tetragonal MoRh3Al2 in P4/mmm / rSCAN (remark: doubtful: it includes the strain energy of another functional's geometry) / formation energy from the elements: -0.8 eV atom⁻¹
rhombohedral SrLa2HfO6 in R3 / HISS / θD from the mean sound velocity: 376.1 K
HfZr2Rh6Ga3 in Immm, at 7.5 GPa / optPBE-vdW / near-Fermi-level density of states (DOS, window half-width ≈ 0.4 eV): 0.313 states/eV per atom
orthorhombic Pd5Al3 in Cmmm / LDA (VWN) / computed Eg: 0.0 eV